Computed values

Formula & Symmetry & Theory & Result \\
\hline
InSe$_3$Y & Cmc2$_1$ & the RPA on formation and cohesion (on r²SCAN's orbitals) & formation energy E$_f$ at the RPA level -1.40 eV/atom; cohesive energy E$_{coh}$ from ACFDT-RPA 4.17 eV/atom \\
La$_3$MgO & Pm$\bar{3}$m & the RPA on formation and cohesion (on r²SCAN's orbitals) & formation energy E$_f$ at the RPA level -1.26 eV/atom \\